Simulation summary

| formula | space group | case | theory | volume [Å3/atom] |
|---|---|---|---|---|
| ordered Ga0.875Al0.125N | P-4m2, no. 115 | - | PBEsol | 11 |
| NiCu5 | C2/m, no. 12 | -0.75% biaxial strain in the (001) plane | LDA | 11 |
| GaBNP | P3m1 | - | PBE | 12 |
| ordered In0.5Ga0.5S | P-3m1, no. 164 | +1.5% biaxial strain in the (0001) plane | PET-OMAD-S+D3(BJ) (machine-learned potential) | 23 |